DFT results

crystal; space group; observed; theory; remark; formation enthalpy [eV atom⁻¹]
PtTiSi; F-43m, no. 216; -; PET-OMat-S+D3(BJ) (machine-learned potential); -; -0.94
Zn2Pd; P4/mmm, no. 123; -; PET-MAD-S 1.6 (machine-learned potential); -; -0.35
AgNiMg2; Fm-3m, no. 225; -; HSE06; doubtful: it includes the strain energy of another functional's geometry; -0.14
ZnNb2Ti3; Cmmm, no. 65; -; rSCAN; doubtful: it includes the strain energy of another functional's geometry; -0.03
InAuPtSr; R3m, no. 160; -; AM05; -; -0.58
AlSc4InN6; P3m1; -; LDA; doubtful: it includes the strain energy of another functional's geometry; -1.82
InIBr2; Cm, no. 8; -; LDA; doubtful: it includes the strain energy of another functional's geometry; -1.03
Pt2Si; P-62m, no. 189; Pt2Si (I4/mmm): formation enthalpy -213.4 kJ/mol, or -0.73719 eV/atom; r²SCAN+rVV10; -; -0.65
NbScB2; Amm2, no. 38; -; LDA; -; -0.65
LiNaH2S2; C2, no. 5; -; r2SCAN; -; -0.85
AlZn2CuS4; I-4, no. 82; -; PBEsol; -; -0.83
Ge7Si; Cm; -; vdW-DF3-opt1; -; 0.01
AlNiFeTi; F-43m, no. 216; -; LAK; doubtful: it includes the strain energy of another functional's geometry; -0.35
In2GeTe; I-42d, no. 122; -; SG4; -; -0.05
Al6Si5; R-3c, no. 167; -; PBEsol; -; 0.12
LiNbO3-type MgSiO3; -; MgSiO3 (enstatite, Pbca): formation enthalpy -1550 kJ/mol, or -3.2129 eV/atom (298 K); PBEsol; -; -2.77
SnHgAg2S2Te2; C2, no. 5; -; r²SCAN+D3(BJ); -; -0.24
SrMgSSe; R3m; -; PET-OMat-S+D3(BJ) (machine-learned potential); -; -1.77
AlZn2Cu3; Cmmm, no. 65; -; PBEsol; -; -0.15
AgAuCaBa; Amm2, no. 38; -; HSE06; doubtful: it includes the strain energy of another functional's geometry; -0.46
Ag2RbKCs2Sb2; Pm, no. 6; -; r2SCAN; -; -0.49
TlOsOCl4; C2/m, no. 12; -; rVV10; -; -0.98
PbScAgO4; I-4, no. 82; -; SevenNet-l3i5 (machine-learned potential); -; -1.41
ordered Ge0.3Si0.7; R3m, no. 160; -; rSCAN; doubtful: it includes the strain energy of another functional's geometry; 0.01
TlAlSc2; Fm-3m, no. 225; -; PET-OMat-S (machine-learned potential); -; -0.29
Pb7C3; Imm2, no. 44; -; HSE06; -; 1.05
Sr4Au4InAg3; P1; -; LDA; doubtful: it includes the strain energy of another functional's geometry; -0.54
Ga2Ni4ZrSc; P-6m2, no. 187; -; r2SCAN; -; -0.59
NiCoLa2Se6; R-3, no. 148; -; r2SCAN; -; -1.18
IrV2Ti; F-43m, no. 216; -; SevenNet-0 (machine-learned potential); -; -0.51
Mg2Ti3; R-3m, no. 166; -; PBEsol; -; 0.26
ordered AlAs0.2Sb0.8; Imm2, no. 44; -; r2SCAN; -; -0.33